Computed values

| compound | case | method | remark | areal Bader charge density of the N [e/nm²] |
|---|---|---|---|---|
| bcc molybdenum (110) junction containing 12.5 nitrogen atoms per square nanometre at the interface | listed from the bottom up, close-packed rows parallel | r2SCAN | an idealized interface | -17.8 |
| junction of two fcc Cu(001) electrodes with 7 N atoms per nm² between them | listed from the bottom up, close-packed rows parallel | r2SCAN | an idealized interface | -8.6 |
| the fcc Cu(111) / 6.8 N atoms per nm² / hcp Ru(0001) junction | listed from the bottom up, matched at 13:12 surface cells, strained by up to 1.4%, each crystal's close-packed rows turned from the last one's by 16° | r2SCAN | an idealized interface | -7.3 |
| B20 CoSi(001)/N/B20 CoSi(001) junction with 7.8 N atoms/nm² | listed from the bottom up, close-packed rows parallel | r2SCAN | an idealized interface; a lower structure may exist | -16.4 |